Ag4ZnGa7 (P-3m1)
functional: r2SCAN meta-GGA
ratio of absorption cross-section to particle volume for a small sphere suspended in water at wavelengths of 400 to 700 nm: 6.4 μm²/μm³
ratio of absorption cross-section to particle volume for a small sphere suspended in water at wavelengths of 700 to 1350 nm: 1.9 μm²/μm³

Y4Ga2Sn5 (P2/m)
functional: r2SCAN meta-GGA
elastic modulus c11: 133 GPa
elastic modulus c12: 41.8 GPa
elastic modulus c13: 46.4 GPa
elastic modulus c22: 110 GPa
elastic modulus c23: 34.3 GPa
elastic modulus c33: 132 GPa

LaCo2Al3 (Cmcm)
functional: r2SCAN meta-GGA
ρ × λ (worst axis): 98.1 ×10⁻¹⁶ Ω m²

Nb2MoB2 (P4/mbm)
functional: r2SCAN meta-GGA
modulus of rigidity: 197 GPa
E: 476 GPa
Poisson's ratio ν: 0.21
D_calc: 8.25 g/cm3
modulus of hydrostatic compression: 273 GPa
universal anisotropy index A^U: 0.04

NiPdIn4 (I4/mcm)
functional: r2SCAN meta-GGA
interband imaginary permittivity ε″ at 3 eV: 14
interband imaginary permittivity ε″ at 5 eV: 6.0

Rb4(O2)3 (Fdd2)
functional: r2SCAN meta-GGA
DOS at E_F: 0.41 per eV per atom

La4ZnSi (F-43m)
functional: r2SCAN meta-GGA
total magnetic moment per atom: 0.21 μB per atom

BiSBr (Pnma)
functional: r2SCAN+rVV10
occupied Br 4p band centre relative to the VBM: -1.67 eV

Ti5CrSb2 (I4/mcm)
functional: r2SCAN meta-GGA
ρ × λ (worst axis): 37.1 ×10⁻¹⁶ Ω m²

Ti4GaC2Se (P-6m2)
functional: r2SCAN meta-GGA
E_form: -1.01 eV per atom

Ag2AsPS4 (P1)
functional: r2SCAN+rVV10
mean Bader basin volume V_Bader of Ag: 21.9 Å³
mean Bader basin volume V_Bader of As: 20.6 Å³
mean Bader basin volume V_Bader of P: 18.9 Å³
mean Bader basin volume V_Bader of S: 24.7 Å³

Ba3Ag2Au4 (C2/m)
functional: r2SCAN meta-GGA
calculated bandgap: 0.00 eV